Calculated properties

Formula	Space group	Case	Functional	Result
hcp Cu	-	-1.2% isotropic strain within the (11-20) plane	GFN1-xTB (tight binding)	energy relative to the unstrained structure 0.836 meV/atom; mean in-plane stress σ<sub>∥</sub> (positive = tensile) -1.056 GPa
CoNiAl<sub>2</sub>	P4/mmm, tetragonal	under 6 GPa pressure	DFT-PBE	density of states N(E) averaged over approximately E<sub>F</sub> ± 0.2 eV 0.525 states/eV per atom; mean magnitude of the group velocity on the Fermi surface 3.946 10⁵ m/s
Si<sub>2</sub>GeSn	R3m, rhombohedral	-	DFT-PBEsol	volume 24.4 Å³/atom
HgInO<sub>2</sub>	R-3m, rhombohedral	-	DFT-PBEsol	volume 15.8 Å³/atom
MnFePt<sub>6</sub>	I4/mmm, tetragonal	-	DFT-PBE	density of states N(E) averaged over approximately E<sub>F</sub> ± 0.4 eV 0.903 states/eV per atom; largest single-site spin moment (m<sub>max</sub>) 3.722 μ_B
TaP	P-6m2, hexagonal	(0001) plane strained biaxially by +2.4%, remaining dimensions unchanged	DFT-PBE	density of states N(E) averaged over approximately E<sub>F</sub> ± 0.2 eV 0.170 states/eV per atom; mean magnitude of the group velocity on the Fermi surface 3.875 10⁵ m/s; energy relative to the unstrained structure 21.99 meV/atom; mean in-plane stress σ<sub>∥</sub> (positive = tensile) 8.882 GPa
SiSn	Fm-3m	-	DFT-PBE	density of states N(E) averaged over approximately E<sub>F</sub> ± 0.2 eV 0.546 states/eV per atom; mean magnitude of the group velocity on the Fermi surface 12.74 10⁵ m/s; relative energy vs. the R-3m polymorph 108.3 meV/atom
Co3GeSnS2	R-3m	-1% biaxial strain in the (0001) plane	PET-OMat-S (machine-learned potential)	volume 14.6 Å³/atom